First-principles data

With HSE06 on r2SCAN geometries, we obtain for B replacing Si at a full screw dislocation in Si in Fd-3m, No. 227 (Burgers vector 1/2⟨110⟩, line along ⟨110⟩, core structure: glide set, reconstructed with a double period, one defect per 15.4 Å of line) (remark: the same calculation in r2SCAN missed its lab check) a segregation energy to the dislocation with E<sub>F</sub> at VBM + 0.22 eV, sign chosen so that positive means attraction of 0.07 eV and a segregation energy to the dislocation with E<sub>F</sub> at VBM + 0.95 eV, sign chosen so that positive means attraction of 0.07 eV.
With dielectric-dependent r2SCAN hybrid on r2SCAN geometries, we obtain for Ga_Si at a 30° Si-core Shockley partial on the (0001) basal plane of CSi in P6<sub>3</sub>mc, No. 186 (4H polytype, Burgers vector 1/3⟨1-100⟩, line along ⟨11-20⟩, glide plane (0001), core structure: glide set, with its core atoms paired along the line, one defect per 12.3 Å of line) (remark: the same calculation in r2SCAN missed its lab check in Si) a segregation energy to the dislocation for charge state -1, sign chosen so that positive means attraction of 0.32 eV.
Calculations on oxygen on the arsenic sublattice at the As-core 30° Shockley partial dislocation in AsGa in F-43m, No. 216 (Burgers vector 1/6⟨112⟩, line along ⟨110⟩, glide plane (111), core structure: glide set, with its core atoms paired along the line, one defect per 16.0 Å of line) with HSE06 on r2SCAN geometries (remark: the same calculation in r2SCAN missed its lab check in Si; includes the potential of a charged line, which depends on the cell) yield a segregation energy from the bulk (charge state +1) to the dislocation core (charge state -1), Fermi level at mid-gap, sign chosen so that positive means attraction of 1.70 eV and a segregation energy to the dislocation for charge state -1, sign chosen so that positive means attraction of 2.26 eV.
With HSE06 on r2SCAN geometries, we obtain for Al substituting for Ga at an a-type threading edge dislocation (TED) in GaN in P6<sub>3</sub>mc, No. 186 (Burgers vector 1/3⟨11-20⟩, line along [0001], glide plane (1-100), core structure: 5/7 ring, one defect per 10.4 Å of line) (remark: the same calculation in r2SCAN missed its lab check in Si) a segregation energy to the dislocation with E<sub>F</sub> at VBM + 1.6 eV, sign chosen so that positive means attraction of 0.19 eV and a segregation energy to the dislocation with E<sub>F</sub> at VBM + 2.8 eV, sign chosen so that positive means attraction of 0.19 eV.